cadmium gallate [R3m, No. 160] was studied in GFN1-xTB (tight binding), where its lowest optical phonon at the zone centre (negative if imaginary) equals 23.93 cm⁻¹.